Calculated properties

V_O + F near the interface of a-Al2O3 on a-In3GaZn2O8 (0.4 angstroms inside the In3GaZn2O8 (amorphous) from interface 1) was studied in HSE06 (remark: one site in one model; a lower structure may be missing; not checked against measurements), where its binding energy (positive if bound) relative to a free F atom (Fermi level at the VBM of amorphous In3GaZn2O8) equals 2.21 eV, its binding energy (positive if bound) relative to a free F atom (Fermi level at mid-gap of amorphous In3GaZn2O8) equals 3.34 eV and its binding energy (positive if bound) relative to a free F atom (Fermi level at the CBM of amorphous In3GaZn2O8) equals 4.47 eV.
Within r²SCAN, an O vacancy with added F near the interface of SiO2 on the polar faces of 4H-SiC (0.9 Å into a-SiO2 from interface 1, SiO2/4H-SiC(0001) (Si face)) (remark: one site in one model; the passivant doesn't stay bonded at the defect; not checked against measurements) is found to have a binding energy (positive if bound) relative to a free F atom (Fermi level at the CBM of 4H-SiC) of 4.44 eV.
an O vacancy with added F near the interface of amorphous SiO2 on amorphous InGaZnO4 (0.7 Å into the amorphous InGaZnO4 from interface 2) was studied in r²SCAN (remark: one site in one model; a lower structure may be missing; not checked against measurements), where its binding energy (positive if bound) relative to a free F atom (Fermi level at the VBM of amorphous InGaZnO4) equals 3.57 eV, its binding energy (positive if bound) relative to a free F atom (Fermi level at mid-gap of amorphous InGaZnO4) equals 4.32 eV and its binding energy (positive if bound) relative to a free F atom (Fermi level at the CBM of amorphous InGaZnO4) equals 5.08 eV.
V_O + F near the interface of a-HfO2 on a-In2O3 (1.0 angstroms inside the HfO2 (amorphous) from interface 1) was studied in HISS (remark: one site in one model; not checked against measurements), where its binding energy (positive if bound) relative to a free F atom (charge +1 before and after) equals 6.35 eV.
an O vacancy with added F near the interface of amorphous Al2O3 on amorphous InGaZnO4 (0.4 Å into the amorphous Al2O3 from interface 2) was studied in HISS (remark: one site in one model; not checked against measurements), where its binding energy (positive if bound) relative to a free F atom (charge +1 before and after) equals 6.59 eV.
Within HISS, an As dangling bond (backed by one Al, one Ga and one In) with added F near the interface of Al2O3 on As-terminated In0.5Ga0.5As(001) (1.1 Å into the In0.5Ga0.5As from its upper (001) interface with Al2O3, arsenic-terminated (interface 1)) (remark: one site in one model; the site was built around H, so may be tight; a lower structure may be missing; the passivant doesn't stay bonded at the defect; the defect moves or rebonds away from this site; not checked against measurements) is found to have a binding energy (positive if bound) relative to a free F atom (charge 0 before and after) of 5.49 eV, a binding energy (positive if bound) relative to a free F atom (charge -1 before and after) of 5.35 eV, a binding energy (positive if bound) relative to a free F atom (Fermi level at the VBM of In0.5Ga0.5As) of 4.81 eV, a binding energy (positive if bound) relative to a free F atom (Fermi level at mid-gap of In0.5Ga0.5As) of 5.23 eV and a binding energy (positive if bound) relative to a free F atom (Fermi level at the CBM of In0.5Ga0.5As) of 5.42 eV.
Within HISS, V_O + F near the interface of a-HfO2 on a-InGaZn4O7 (1.0 angstroms inside the HfO2 (amorphous) from interface 1) (remark: one site in one model; the defect moves or rebonds away from this site; a lower structure may be missing; not checked against measurements) is found to have a binding energy (positive if bound) relative to a free F atom (Fermi level at the VBM of amorphous InGaZn4O7) of 1.26 eV, a binding energy (positive if bound) relative to a free F atom (Fermi level at mid-gap of amorphous InGaZn4O7) of 2.96 eV and a binding energy (positive if bound) relative to a free F atom (Fermi level at the CBM of amorphous InGaZn4O7) of 4.66 eV.
Within HSE06, V_O + F near the interface of a-Al2O3 on a-InGaZn4O7 (0.2 angstroms inside the Al2O3 (amorphous) from interface 1) (remark: one site in one model; a nearby site is lower; a lower state of another sort isn't counted; not checked against measurements) is found to have a binding energy (positive if bound) relative to a free F atom (charge +1 before and after) of 6.03 eV.
Within HSE06, an O vacancy with added F near the interface of amorphous HfO2 on amorphous InGaZnO4 (1.0 Å into the amorphous InGaZnO4 from interface 1) (remark: one site in one model; not checked against measurements) is found to have a binding energy (positive if bound) relative to a free F atom (charge 0 before and after) of 4.14 eV.
A Si dangling bond (backed by three Si, a model of the Pb1 centre) with added F near the interface of SiO2 on a Si(001) substrate (in the silicon, 0.7 Å away from interface 2) was studied in r²SCAN (remark: one site in one model; the site was built around H, so may be tight; a lower structure may be missing; not checked against measurements), where its binding energy (positive if bound) relative to a free F atom (charge 0 before and after) equals 5.76 eV, its binding energy (positive if bound) relative to a free F atom (Fermi level at the VBM of Si) equals 5.76 eV, its binding energy (positive if bound) relative to a free F atom (Fermi level at mid-gap of Si) equals 5.76 eV and its binding energy (positive if bound) relative to a free F atom (Fermi level at the CBM of Si) equals 5.70 eV.
V_O + F near the interface of a-Al2O3 on a-SiO2 (0.6 angstroms inside the Al2O3 (amorphous) from interface 1) was studied in HSE06 (remark: one site in one model; includes a wider rearrangement of the stack; an unsure charge correction; not checked against measurements), where its binding energy (positive if bound) relative to a free F atom (charge +1 before and after) equals 7.51 eV and its binding energy (positive if bound) relative to a free F atom (Fermi level at mid-gap of amorphous Al2O3) equals 6.82 eV.
Within HSE06, a •C≡Si3 center with F added close to the interface of Al2O3 with (0001)-oriented 4H-SiC (distance from interface 2 1.1 Å, within 4H-SiC, (000-1) C-face in contact with Al2O3) (remark: one site in one model; the site was built around H, so may be tight; a lower structure may be missing; the passivant also bonds to other atoms; not checked against measurements) is found to have a binding energy (positive if bound) relative to a free F atom (charge 0 before and after) of 3.33 eV, a binding energy (positive if bound) relative to a free F atom (Fermi level at the VBM of 4H-SiC) of 3.33 eV, a binding energy (positive if bound) relative to a free F atom (Fermi level at mid-gap of 4H-SiC) of 3.03 eV and a binding energy (positive if bound) relative to a free F atom (Fermi level at the CBM of 4H-SiC) of 1.46 eV.
Within HSE06, an O vacancy with added F near the interface of amorphous HfO2 on amorphous In3GaZn2O8 (0.5 Å into the amorphous In3GaZn2O8 from interface 2) (remark: one site in one model; not checked against measurements) is found to have a binding energy (positive if bound) relative to a free F atom (charge +1 before and after) of 5.96 eV.